Calculated properties

[r2SCAN+D3(BJ)-ATM] KIrTe2 (P-3m1): static permittivity = 11.8
[DFT (r2SCAN)] IrPSb (P21/c), ε_biax = -1.5% in the (001) plane (remark: doubtful): static permittivity = 24.1
[DFT (PBEsol)] GeSrTe2 (R-3m): static permittivity = 39.2
[PBEsol+U] CuBSSe (Cc): static permittivity = 9.1
[DFT (PBEsol)] HgS6Zn5 (C222): static permittivity = 10.4
[DFT (PBEsol)] AlHg2LiSe4 (I-4) (remark: doubtful): static permittivity = 14.3
[DFT (PBEsol)] SSe2Sr3 (Immm): static permittivity = 11.7
[PBEsol+D3(BJ)-ATM] BeCdO2 (I-42d), under 3 GPa pressure: static permittivity = 11.5
[DFT (PBEsol)] delafossite YCuO2 (R-3m), +1% uniaxial strain along [11-20]: static permittivity = 11.2
[DFT (PBEsol)] Rb2SeBr4 (I4/mmm), +2% biaxial strain in the (110) plane, other dimensions held: static permittivity = 7.2
[DFT (PBEsol)] BaLaNO (R3m) (remark: doubtful): static permittivity = 81.3
[DFT (r2SCAN)] Al3GaS4Te2 (Cm): static permittivity = 7.7
[DFT (PBEsol)] Li5PTe (P4/mmm) (remark: doubtful: two programs disagree under PBEsol): static permittivity = 23.7
[r2SCAN+D3(BJ)] GaInLi2Se4 (I-4): static permittivity = 8.1
[DFT (PBEsol)] FSSr (C2/m): static permittivity = 9.7
[DFT (r2SCAN)] Al4As4InSb (Imm2): static permittivity = 11.4